Calculated properties

Sc2CoPt3Ag2 (Fmmm) by PBEsol+DMFT → calculated E_gap 0.0 eV